Simulation summary

| crystal | space group | system | theory | mean distance to the nearest neighbour [Å] | distance between the film's outermost nuclei [Å] | shortest distance between two atoms [Å] |
|---|---|---|---|---|---|---|
| Ag1 Ba2 O4 | I4/mmm | (1 0 0) facet, 10.3 Å film | DFT (r2SCAN) | 2.205 | 8.394 | 2.022 |
| Cd1 Cl6 Sn1 | R-3 | (11-20) facet, 9.4 Å film | hybrid DFT (HSE06) | 2.398 | 9.832 | 2.297 |